crystal & space group & system & functional & remark & DOS near E$_{F}$ (about ±0.4 eV) [states/eV per atom] \\
\hline
IrPt$_{2}$PdSi$_{4}$ & Pm & - & WC & - & 0.239 \\
HfGaS & P4/nmm & neutral Hf vacancy ($\mathrm{V_{Hf}}$), 24-atom supercell & LDA+SOC & - & 0.483 \\
Sc4Au3Sn & R-3m & Ge substituting for Sn, 1 in 4 & HSE06 hybrid DFT & - & 0.437 \\
Sr$_{2}$TiOsO$_{6}$ & Fm-3m & - & HSE06 hybrid DFT & doubtful: the cells may be in different spin or electronic states, so their differences needn't come from the stated change & 0.397 \\